When an O atom (bonded to 1 In, 1 Ga and 2 Zn; 3.18 Å from the defect) at an O vacancy (charge 0; the missing O was bonded to 2 Ga and 2 Zn; nearest metals Ga at 1.3 Å, Zn at 1.8 Å, Zn at 2.0 Å, Ga at 2.4 Å and Ga at 3.2 Å) in amorphous In-Ga-Zn oxide (In:Ga:Zn = 1:2:1) is calculated with r²SCAN (remark: not checked against measurements; a learned potential made the glass; includes a lasting rearrangement of the glass; with the core hole its sign may differ), the initial-state O 1s binding-energy shift (relative to its element's mean in the defect-free film) is -0.03 eV and the initial-state O 1s binding-energy shift (relative to the same atom without the defect) is -0.06 eV.
When an O atom (bonded to 3 Ga; 3.50 Å from the defect) at an O vacancy holding one H (charge -1; as H on metal; the missing O was bonded to 1 Ga and 2 Zn; nearest metals Zn at 1.5 Å, Zn at 2.1 Å, Ga at 2.7 Å, Ga at 2.9 Å and Ga at 3.4 Å) in amorphous Ga-Zn oxide (Ga:Zn = 1:1) is calculated with r²SCAN (remark: not checked against measurements; a learned potential made the glass; metals trap two of the electrons; without the cell's charged background, about 0.2 eV higher per unit of positive charge; with the core hole its sign may differ), the initial-state O 1s binding-energy shift (relative to its element's mean in the defect-free film) is 0.06 eV and the initial-state O 1s binding-energy shift (relative to the same atom without the defect) is -0.49 eV.
When an O atom (bonded to 2 In and 2 Zn; 3.19 Å from the defect) at an O vacancy holding one H (charge -1; as H on metal; the missing O was bonded to 3 Zn; nearest metals Zn at 1.7 Å, Zn at 1.7 Å, Zn at 2.8 Å, Zn at 3.1 Å and In at 3.1 Å) in amorphous indium zinc oxide with an atomic In:Zn ratio of 1:2 is calculated with r²SCAN (remark: not checked against measurements; a learned potential made the glass; it may ionize in a larger cell; metals trap two of the electrons, and in HSE06 such forms are almost never as stable as charge +1; includes a lasting rearrangement of the glass; without the cell's charged background, about 0.2 eV higher per unit of positive charge; with the core hole its sign may differ), the initial-state O 1s binding-energy shift (relative to its element's mean in the defect-free film) is 0.03 eV and the initial-state O 1s binding-energy shift (relative to the same atom without the defect) is -0.26 eV.
We ran r²SCAN on an O atom (of a hydroxyl; neighbours Ga at 1.90 Å (which has 4 O), Ga at 1.93 Å (4 O); H at 1.000 Å; 1.0 Å from the defect) at interstitial H (charge +1; as a hydroxyl; nearest metals Ga at 2.4 Å, Zn at 2.5 Å, Ga at 2.5 Å, Ga at 2.6 Å and Zn at 3.3 Å) in amorphous Ga-Zn oxide (Ga:Zn = 2:1) (remark: not checked against measurements; a learned potential made the glass; without the cell's charged background, about 0.2 eV higher per unit of positive charge; with the core hole its sign may differ) and found that its initial-state O 1s binding-energy shift (relative to its element's mean in the defect-free film) is 1.38 eV and its initial-state O 1s binding-energy shift (relative to the same atom without the defect) is 1.86 eV.
We ran r²SCAN on an O atom (bonded to 2 Ga and 1 Zn; 2.89 Å from the defect) at interstitial H (charge -1; as H on metal; nearest metals Ga at 1.7 Å, Zn at 1.7 Å, Ga at 3.0 Å, Ga at 3.1 Å and Ga at 3.2 Å) in amorphous gallium zinc oxide with an atomic Ga:Zn ratio of 5:1 (remark: not checked against measurements; a learned potential made the glass; usually not the lowest form at this charge; includes a lasting rearrangement of the glass; without the cell's charged background, about 0.2 eV higher per unit of positive charge; with the core hole its sign may differ) and found that its initial-state O 1s binding-energy shift (relative to its element's mean in the defect-free film) is -0.14 eV and its initial-state O 1s binding-energy shift (relative to the same atom without the defect) is -0.18 eV.
We ran r²SCAN on an O atom (bonded to 3 In; 3.82 Å from the defect) at interstitial H (charge +1; as a hydroxyl; nearest metals Zn at 2.4 Å, In at 2.6 Å, In at 2.7 Å, In at 2.8 Å and In at 3.4 Å) in amorphous multicomponent oxide with In, Ga and Zn cations in a mole ratio of 3:1:1 (remark: not checked against measurements; a learned potential made the glass; without the cell's charged background, about 0.2 eV higher per unit of positive charge; with the core hole its sign may differ) and found that its initial-state O 1s binding-energy shift (relative to its element's mean in the defect-free film) is -0.10 eV and its initial-state O 1s binding-energy shift (relative to the same atom without the defect) is 0.21 eV.
We ran r²SCAN on an O atom (bonded to 4 In; to 3 In without the defect; 2.83 Å from the defect) at an O vacancy with one H 2.8 Å away (charge -1; as H on metal; the missing O was bonded to 3 In; the metals nearest to the vacant site are In at 1.5 Å, In at 1.9 Å, In at 2.3 Å, In at 2.8 Å and In at 3.4 Å) in amorphous In-Zn oxide (In:Zn = 5:1) (remark: not checked against measurements; a learned potential made the glass; metals trap two of the electrons, and in HSE06 such forms are almost never as stable as charge +1; without the cell's charged background, about 0.2 eV higher per unit of positive charge; with the core hole its sign may differ) and found that its initial-state O 1s binding-energy shift (relative to its element's mean in the defect-free film) is 0.26 eV and its initial-state O 1s binding-energy shift (relative to the same atom without the defect) is 0.45 eV.
We ran r²SCAN on an O atom (bonded to 1 In, 1 Ga and 2 Zn; 2.68 Å from the defect) at an O vacancy holding two H (charge 0; as two H on metals; the missing O was bonded to 2 In and 2 Zn; nearest metals Zn at 1.8 Å, In at 2.2 Å, In at 2.4 Å, Zn at 2.6 Å and Ga at 3.3 Å) in amorphous In-Ga-Zn oxide (In:Ga:Zn = 1:1:2) (remark: not checked against measurements; a learned potential made the glass; with the core hole its sign may differ) and found that its initial-state O 1s binding-energy shift (relative to its element's mean in the defect-free film) is 0.10 eV and its initial-state O 1s binding-energy shift (relative to the same atom without the defect) is -0.37 eV.